1. Mn (manganese) in R-3m, P = 15 GPa: WC DOS within ~0.2 eV of EF 1.322 states/eV per atom, average Fermi velocity 3.091 10⁵ m/s
2. AuPbBi in P3m1: v2-sregTM DOS within ~0.2 eV of EF 0.470 states/eV per atom, average Fermi velocity 9.685 10⁵ m/s